Simulation summary

When O24Ru4Sr8TeW (space group P2/m) is calculated with r²SCAN, the mean atomic volume is 12.8 Å3/atom. In the lab, MnO (Fm-3m) shows a formation enthalpy of -385.1 kJ/mol (cubic, 298 K). We ran HSE on rock-salt MnO (space group Fm-3m) and found that its formation energy is -1.89 eV/atom. We ran HSE on GePo4RaTl2 (space group P-42_1c) and found that its computed electronic band gap is 0.45 eV. When AlCu3LaO12ReTc2 (space group P-1) is calculated with r2SCAN+U, the computed electronic band gap is 0.00 eV. We ran r2SCAN+rVV10 on InSbSn3 (space group C2/m) and found that its mean atomic volume is 35.1 Å3/atom. When Li4Mn9Fe2GeO16 (space group P-4m2) is calculated with r2SCAN+U, the K_0 is 94 GPa. When InMoN2 (space group P-3m1) is calculated with r2SCAN+rVV10, the mean atomic volume is 12.9 Å3/atom. When Ni2O4V (space group I4_1/amd) is calculated with r2SCAN+U, the max. atomic moment is 1.66 μ_B and the volume magnetization μ_0M is 0.49 T. We ran HSE on GeO4Tc (space group Pmn2_1) and found that its formation energy is -1.62 eV/atom. When CrMo3 (space group P4/nmm) is calculated with r²SCAN, the max. atomic moment is 2.31 μ_B, the volume magnetization μ_0M is 0.00 T, the magnitude of the spin polarisation of the Fermi-level density of states is 0.00 % and the FM stabilisation energy against the most favourable competing order is -205 meV per magnetic atom. When Ir2ReRu (space group Cmcm) is calculated with r²SCAN, the magnetic moment per atom is 0.00 μB/atom. When Ni3Se4 (space group Fd-3m) is calculated with r²SCAN, the shear modulus μ is 36 GPa and the modulus of elasticity is 95 GPa. When CaMn2O4 (Pbcm) is measured, the ordered moment is 3.6 μB (orthorhombic, for Mn, 4.2 K). When CaMn2O4 (space group Pbcm) is calculated with r2SCAN+U, the max. atomic moment is 3.30 μ_B, the volume magnetization μ_0M is 0.00 T and the FM stabilisation energy against the most favourable competing order is -33 meV per magnetic atom. When Fe2Ga2Ge3 (space group Amm2) is calculated with r²SCAN, the formation energy is 0.01 eV/atom. When GaMoO6Y (space group P2_1/c) is calculated with r²SCAN, the magnetic moment per atom is 0.00 μB/atom. When BiFMnO2 (space group Cc) is calculated with HSE, the mean altermagnetic spin-splitting energy calculated with the HSE06 hybrid functional is 0.062 eV. When LiN3Si2 (space group Cc) is calculated with HSE, the computed direct band gap is 4.39 eV. When Mn2O7W (space group P-1) is calculated with r2SCAN+U+rVV10, the formation energy is -1.93 eV/atom. When CoO4Sn (space group Pbcn) is calculated with r2SCAN+U+rVV10, the magnetic moment per atom is 0.00 μB/atom. When RuWO4N (space group P-1) is calculated with r2SCAN+rVV10, the density is 7.81 g/cm^3, the energy relative to competing phases is 69 meV per atom and the cohesive energy is 6.00 eV/atom. We ran r²SCAN on As2BaCoFe (space group I-4m2) and found that its density is 6.43 g/cm^3, its energy relative to competing phases is 48 meV per atom, its cohesive energy is 4.08 eV/atom and its density of states at the Fermi level is 0.39 per eV per atom. We ran r2SCAN+rVV10 on SiTe2 (space group P21/c) and found that its formation energy is -0.08 eV/atom. We ran r2SCAN+U on IrNi2O5 (space group P-1) and found that its max. atomic moment is 1.57 μ_B, its volume magnetization μ_0M is 0.14 T and its magnitude of the spin polarisation of the Fermi-level density of states is 3 %. We ran r2SCAN+rVV10 on CMg2N2O (space group P-4m2) and found that its density is 2.25 g/cm^3 and its cohesive energy is 5.34 eV/atom.